Computed values

| formula | space group | system | functional | remark | result |
|---|---|---|---|---|---|
| layer of atomically adsorbed phosphorus on the (010) face of NiSi terminated by Ni and Si (indexed with b < a < c) | - | simulation cell of 1.16 nm² in the surface plane | r²SCAN+rVV10//rev-vdW-DF2 | not checked against measurements | ΔE_f per adsorbate at 14.7 nm^-2 vs. PH₃(g) and H₂(g), mean -0.59 eV |
| Al₂Ti intermetallic | Cmmm | randomly distributed substitutional Al on Ti sites, Ti-site fraction 19%, overall site fraction 6.2/100, no phonons, direction-averaged | r²SCAN + Kubo-Greenwood on PBEsol geometries | not checked against measurements | residual (zero-temperature) resistivity 104 μΩ·cm; ρ_res/c (c = defect concentration) 17 μΩ cm per % of sites |
| Rh(CH₂CHCH₂)(CO)* dissociation into Rh(CH₂CHCH₂)* and CO* on the Al/Rh-terminated RhAl(110) surface | - | - | optB88-vdW//rev-vdW-DF2 | the same calculation in rev-vdW-DF2 missed its lab check | reaction barrier measured from the adsorbed reactant 0.75 eV |
| hydroxylated monoclinic ZrO2(-111), with 4.5 bridging OH per nm² | - | reaction [C5H7O2]* + Ru(tmm)(CO)3 → [C5H7O2]Ru(tmm)(CO)2* + CO (Ru(tmm)(CO)3 = tricarbonyl(trimethylenemethane)ruthenium) at a full inhibitor layer of acetylacetone (enol) (bound by Hacac + OH* → C5H7O2* + H2O; 3.0 per nm²), less one molecule per cell,, 1.33 nm² cell | optB88-vdW//r²SCAN+rVV10 | not checked against measurements; the reference layer relaxed to a lower form | final-state energy with products adsorbed, relative to reactants at infinite separation 1.02 eV; overall energy change of reaction from isolated reactants to isolated products 0.94 eV |